We ran r2SCAN+U on dimanganese trisulfate in R$\bar{3}$ (for T = 300 K) and found that its lattice thermal conductivity along the a axis within a single 100 nm grain is 1.8 W m-1 K-1, its phonon thermal conductivity in the b direction inside one 100 nm grain is 1.8 W m-1 K-1 and its lattice thermal conductivity κ$_L$ of an individual 100 nm crystallite along the c axis is 1.6 W m-1 K-1.

When potassium biselenite in P$\bar{1}$ (for T = 300 K) is calculated with r2SCAN meta-GGA, the lattice thermal conductivity κ$_L$ of an individual 100 nm crystallite along the c axis is 0.98 W m-1 K-1.

When CuZn(OH)$_3$Cl in P2$_1$/m (for T = 300 K) is calculated with r2SCAN+rVV10, the lattice thermal conductivity along the a axis within a single 100 nm grain is 3.4 W m-1 K-1, the phonon thermal conductivity in the b direction inside one 100 nm grain is 4.2 W m-1 K-1 and the lattice thermal conductivity κ$_L$ of an individual 100 nm crystallite along the c axis is 1.2 W m-1 K-1.

We ran r2SCAN meta-GGA on Gd$_2$W$_4$O$_{15}$ in P2$_1$/c (for T = 300 K) and found that its lattice thermal conductivity along the a axis within a single 100 nm grain is 1.2 W m-1 K-1, its phonon thermal conductivity in the b direction inside one 100 nm grain is 1.1 W m-1 K-1 and its lattice thermal conductivity κ$_L$ of an individual 100 nm crystallite along the c axis is 0.93 W m-1 K-1.

When ZnS$_2$O$_6$F$_2$ in P$\bar{3}$ (for T = 300 K) is calculated with r2SCAN+rVV10, the lattice thermal conductivity along the a axis within a single 100 nm grain is 2.1 W m-1 K-1, the phonon thermal conductivity in the b direction inside one 100 nm grain is 2.1 W m-1 K-1 and the lattice thermal conductivity κ$_L$ of an individual 100 nm crystallite along the c axis is 0.72 W m-1 K-1.

We ran r2SCAN+U on CrVMoO$_7$ in P$\bar{1}$ (for T = 600 K) and found that its lattice thermal conductivity along the a axis within a single 100 nm grain is 2.2 W m-1 K-1, its phonon thermal conductivity in the b direction inside one 100 nm grain is 1.4 W m-1 K-1 and its lattice thermal conductivity κ$_L$ of an individual 100 nm crystallite along the c axis is 1.8 W m-1 K-1.

When aragonite-type barium carbonate (for T = 300 K) is calculated with r2SCAN meta-GGA, the lattice thermal conductivity along the a axis within a single 100 nm grain is 2.1 W m-1 K-1, the phonon thermal conductivity in the b direction inside one 100 nm grain is 2.4 W m-1 K-1 and the lattice thermal conductivity κ$_L$ of an individual 100 nm crystallite along the c axis is 2.3 W m-1 K-1.

We ran r2SCAN+U on marinite lithium manganese sulfate (for T = 300 K) and found that its lattice thermal conductivity along the a axis within a single 100 nm grain is 2.5 W m-1 K-1, its phonon thermal conductivity in the b direction inside one 100 nm grain is 1.9 W m-1 K-1 and its lattice thermal conductivity κ$_L$ of an individual 100 nm crystallite along the c axis is 2.2 W m-1 K-1.

We ran r2SCAN meta-GGA on cesium dodecachloro-closo-dodecaborate in R$\bar{3}$ (for T = 300 K) and found that its lattice thermal conductivity along the a axis within a single 100 nm grain is 0.19 W m-1 K-1, its phonon thermal conductivity in the b direction inside one 100 nm grain is 0.19 W m-1 K-1 and its lattice thermal conductivity κ$_L$ of an individual 100 nm crystallite along the c axis is 0.13 W m-1 K-1.

When Dy$_2$Co(SO$_4$)$_2$(TeO$_3$)$_2$ in P$\bar{1}$ (for T = 300 K) is calculated with r2SCAN+U, the lattice thermal conductivity along the a axis within a single 100 nm grain is 2.2 W m-1 K-1, the phonon thermal conductivity in the b direction inside one 100 nm grain is 1.5 W m-1 K-1 and the lattice thermal conductivity κ$_L$ of an individual 100 nm crystallite along the c axis is 1.5 W m-1 K-1.

When TiTa(PO$_4$)$_3$ in R3c (for T = 300 K) is calculated with r2SCAN meta-GGA, the lattice thermal conductivity along the a axis within a single 100 nm grain is 1.5 W m-1 K-1, the phonon thermal conductivity in the b direction inside one 100 nm grain is 1.5 W m-1 K-1 and the lattice thermal conductivity κ$_L$ of an individual 100 nm crystallite along the c axis is 1.3 W m-1 K-1.

We ran r2SCAN+U on tavorite-type iron(III) sulfate fluoride in C2/c (for T = 300 K) and found that its lattice thermal conductivity along the a axis within a single 100 nm grain is 5.1 W m-1 K-1, its phonon thermal conductivity in the b direction inside one 100 nm grain is 1.9 W m-1 K-1 and its lattice thermal conductivity κ$_L$ of an individual 100 nm crystallite along the c axis is 4.5 W m-1 K-1.